Sc on Hf's site next to a vacancy of O in HfO2 (Pca21) (charge +2, spin 1/2, on the O site with 3 Hf at a mean 2.10 Å, about C1 symmetry, nucleus: O with 4 Hf at 2.14 to 2.21 Å, 2.69 Å from the atom with the most spin) was studied in r²SCAN on HSE06 geometries (remark: the electron may be partly the host's own; in a test radical the isotropic part was over 25% off the all-electron value), where its a_iso(¹⁷O) equals -2.24 MHz and its ¹⁷O anisotropic HFCC A_aniso (A∥ = A_iso + 2A_aniso) equals -3.97 MHz.